First-principles data

compound; system; functional; remark; result
Cu2O(100) with 5.6 bridging OH per nm² (a model of copper's native oxide), carrying the product of O-H* + Mo(NtBu)2(NMe2)2 → O-Mo(NtBu)2(NMe2)* + HNMe2; reaction Mo(NtBu)2(NMe2)* + H2 → MoH(NtBu)(NHtBu)(NMe2)*, 1.43 nm² of surface per supercell; rev-vdW-DF2//r²SCAN+rVV10; "not checked against measurements; a higher saddle may lie on the way"; "activation barrier (from the adsorbed state) 0.83 eV; transition-state energy (relative to the separated reactants) 0.75 eV"
bare Ru(0001) surface; "bis(cyclopentadienyl)ruthenium adsorbed on a full inhibitor layer of ethanol (bound by EtOH → C2H5O* + ½ H2; 5.7 per nm²), 1.57 nm² of surface per supercell"; optB88-vdW//r²SCAN+rVV10; not checked against measurements; molecular adsorption energy (negative if bound) -0.65 eV
clean TiN(100) surface; "MoO2Cl2 adsorbed on a full inhibitor layer of iodoethane (bound by EtI → C2H5* + I*; 1.7 per nm²), less one molecule per cell,, 1.78 nm² of surface per supercell"; r²SCAN+rVV10; "its electronic state is in doubt; the inhibitors move aside, over an unknown barrier"; "shortest distance from the molecule's Mo to the surface's N 2.02 Å; shortest distance from the molecule's O to the surface's Ti 1.89 Å; height of the precursor's Mo above the undisturbed layer's top heavy atom -0.8 Å; net Bader charge of the adsorbed molecule -1.53 e"
methylated amorphous SiO2 (a model of SiOCH), with 2.8 Si-CH3 and 1.4 OH per nm²; "reaction Ru(PhEt)(Et-chd) → Ru(PhEt)* + Et-chd (Ru(PhEt)(Et-chd) = (1-ethyl-1,4-cyclohexadiene)(ethylbenzene)ruthenium) at a full inhibitor layer of (dimethylamino)trimethylsilane (bound by SiMe3(NMe2) + H* → SiC3H9* + C2H7N; 0.7 per nm²), 1.45 nm² cell, gas at 10 Pa"; transition-state theory on r²SCAN+rVV10; "not checked against measurements; crowded by its periodic images; no saddle was found; one patch of a glass that a learned potential made; the products lie above the transition state; the slab may have a lower form; with estimated vibrations"; "log10 of the net rate per site in s⁻¹, ignoring competing reactions (150 °C) -34.6; log10 of the net rate per site in s⁻¹, ignoring competing reactions (250 °C) -27.1; log10 of the net rate per site in s⁻¹, ignoring competing reactions (350 °C) -22.1"
bare Cu(111); "HfCl4 adsorbed on a full inhibitor layer of methanesulfonic acid (bound by MeSO3H → CH3SO3* + ½ H2; 5.4 per nm²), 1.48 nm² cell"; transition-state theory on rev-vdW-DF2//r²SCAN+rVV10; "not checked against measurements; the reference layer relaxed to a lower form; with estimated vibrations"; "log10 of the rate constant of molecular desorption in s⁻¹ (250 °C) 8.7; log10 of the rate constant of molecular desorption in s⁻¹ (350 °C) 10.0"
amorphous HfO₂ with 6.7×10¹⁴ OH/cm²; "tris(methylcyclopentadienyl)yttrium adsorbed on a full inhibitor layer of butanethiol (bound by BuSH + OH* → C4H9S* + H2O; 3.3 per nm²), 1.19 nm² of surface per supercell"; optB88-vdW//r²SCAN+rVV10; "not checked against measurements; crowded by its periodic images; one patch of a glass that a learned potential made"; molecular adsorption energy (negative if bound) -1.26 eV
bare W(110) surface; "reaction MoCp2H2 → MoH(C5H5)2* + H* (MoCp2H2 = bis(cyclopentadienyl)dihydridomolybdenum) at a full inhibitor layer of aniline (bound by aniline → C6H6N* + ½ H2; 2.7 per nm²), less one molecule per cell,, 1.48 nm² of surface per supercell"; r²SCAN+rVV10; "not checked against measurements; from a constrained structure, not a true saddle"; "transition-state energy (relative to the separated reactants) -1.64 eV; activation barrier (from the adsorbed state) 0.12 eV; shift of the transition-state energy by the inhibitor (inhibited less uninhibited surface, each at its best site) 3.42 eV"
bare Mo(110) surface; "reaction C5H9O* + H2 → C5H10O + H* at a full inhibitor layer of pivalic acid (bound by tBuCOOH → C5H9O* + O* + ½ H2; 2.6 per nm²), 1.54 nm² of surface per supercell"; r²SCAN+rVV10; this method missed its lab check on layers' densities and losses; "reaction energy (from the separated reactants to the adsorbed products) -0.58 eV; reaction energy (from the separated reactants to the separated products) 1.87 eV; reaction energy (from the separated reactants to the separated products, with the surface annealed) 1.71 eV; desorption energy of the gaseous product 2.44 eV"
Si(100)-(2×1) with one Si–NH₂ and one Si–H per dimer and all Si–NH₂ sites along the same edge of the row; MoCl5 adsorbed, 1.18 nm² of surface per supercell; transition-state theory on HSE06-D3(BJ)//r²SCAN+rVV10; "not checked against measurements; includes a rearrangement of the surface; the adsorbed molecule has a nearly broken bond"; "Arrhenius activation energy of molecular desorption (250 °C) 2.88 eV; log10 of the rate constant of molecular desorption in s⁻¹ (150 °C) -16.5; log10 of the rate constant of molecular desorption in s⁻¹ (250 °C) -10.0; log10 of the rate constant of molecular desorption in s⁻¹ (350 °C) -5.5; log10 of the rate constant of molecular desorption in s⁻¹ (450 °C) -2.3"
amorphous Al₂O₃ with 7.2×10¹⁴ OH/cm²; "reaction [C5H7O2]* + MoCl5 → Cl* + [C5H7O2]MoCl4* at a full inhibitor layer of acetylacetone (enol) (bound by Hacac + OH* → C5H7O2* + H2O; 3.6 per nm²), less one molecule per cell,, lateral cell area 1.11 nm², under 10 Pa of gas"; transition-state theory on rev-vdW-DF2//r²SCAN+rVV10; "not checked against measurements; an unconfirmed saddle; one patch of a glass that a learned potential made; the slab has a lower form; with estimated vibrations"; log10 of the rate constant of the reaction from the adsorbed state in s⁻¹ (400 °C) 0.6
bare NiAl(110); "reaction HfCl4 → HfCl3* + Cl* at a full inhibitor layer of butanethiol (bound by BuSH → C4H9S* + ½ H2; 6.5 per nm²), less one molecule per cell,, 0.92 nm² cell, gas at 10 Pa"; transition-state theory on r²SCAN+rVV10; "not checked against measurements; the reference layer relaxed to a lower form; with estimated vibrations"; "Arrhenius activation energy of the reaction from the adsorbed state (250 °C) 1.38 eV; log10 of the prefactor of the reaction from the adsorbed state in s⁻¹ (250 °C) 12.5; log10 of the rate constant of the reaction from the adsorbed state in s⁻¹ (250 °C) -0.8; log10 of the reverse rate constant in s⁻¹ (250 °C) -0.5; log10 of the forward rate per site in s⁻¹, ignoring the reverse reaction (250 °C) -10.6"
amorphous TiO₂ with an OH density of 4.1 nm⁻² and an adsorbed O-Ru(cymene)(chd·H)* left by O-H* + Ru(cymene)(chd); reaction Ru(cymene)(chd·H)* + H2 → Ru(chd·H)(H2)* + cymene (with the co-reactant's H-H bond parted), 1.46 nm² of surface per supercell; rev-vdW-DF2//r²SCAN+rVV10; "not checked against measurements; a lower path may exist; an approximate top, which may be no true saddle; one patch of a glass that a learned potential made"; "activation barrier (from the adsorbed state) 1.72 eV; transition-state energy (relative to the separated reactants) 1.64 eV"
β-Si3N4(0001) with 6.0 OH and 6.0 NH per nm²; reaction O-H* + Si(nPr)(OMe)3 → O-Si(nPr)(OMe)2* + MeOH (Si(nPr)(OMe)3 = trimethoxy(propyl)silane), 1.50 nm² cell, gas at 10 Pa; transition-state theory on rev-vdW-DF2//r²SCAN+rVV10; "this method missed its lab check on sticking probabilities; a lower path may exist; the slab has a lower form"; "Arrhenius activation energy of the reaction from the adsorbed state (250 °C) 1.10 eV; log10 of the rate constant of the reaction from the adsorbed state in s⁻¹ (250 °C) 1.0; log10 of the reverse rate constant in s⁻¹ (250 °C) 2.5; log10 of the reaction probability per collision (250 °C) -10.4"
a-MoO₃ with 4.1 OH/nm² (Mo native oxide model); "reaction C6H11* + H2 → C6H12 + H* at a full inhibitor layer of 3-hexyne (bound by hexyne + H* → C6H11*; 2.7 per nm²), 1.46 nm² of surface per supercell"; rev-vdW-DF2//r²SCAN+rVV10; "r2SCAN+rVV10 missed its lab check on layers' densities and losses; one patch of a glass that a learned potential made"; "activation barrier (from the adsorbed state) 1.75 eV; transition-state energy (relative to the separated reactants) 1.65 eV; reaction energy (from the separated reactants to the separated products) -0.05 eV"
amorphous Si₂N₂O (1.7 NH₂/nm², 3.4 OH/nm², 3.4 NH/nm²); "reaction O-[C3H9Si]* + Ru(EtCp)2 → O-Ru(EtCp)* + [C3H9Si]EtCp (Ru(EtCp)2 = bis(ethylcyclopentadienyl)ruthenium) at a full inhibitor layer of (dimethylamino)trimethylsilane (bound by SiMe3(NMe2) + H* → SiC3H9* + C2H7N; 2.5 per nm²), 1.18 nm² of surface per supercell"; r²SCAN+rVV10; "not checked against measurements; from a constrained structure, not a true saddle; its edge-sharing tetrahedra may be unusually reactive; one patch of a glass that a learned potential made; the slab has a lower form"; "transition-state energy (relative to the separated reactants) 4.76 eV; activation barrier (from the adsorbed state) 5.44 eV"
Si₀.₅Ge₀.₅(100)-(2×1):H (1 H per dimer atom); Si3H8 adsorbed, 1.22 nm² of surface per supercell; ωB97M-V//r²SCAN+rVV10; "not checked against measurements; one random arrangement of the alloy"; molecular adsorption energy (negative if bound) -0.63 eV